With SevenNet-l3i5 (machine-learned potential), we obtain for Zn substituting for Sn (site 3 of 3) in ScFe6Sn6 (space group P6/mmm) (1 in 18) a substitution energy of 0.28 eV. With r2SCAN+rVV10, we obtain for vanadium substituting for Cd in cadmium silicon phosphide chalcopyrite (1 in 10) a substitution energy of 0.51 eV.